Task: estimate the MS1 result for cubic Ag4TaNb3O12 (Im-3m) (remark: doubtful: it includes the strain energy of another functional's geometry).
Answer: energy of mixing from AgTaO3 and AgNbO3 in the Pm-3m structure 0.095 meV/atom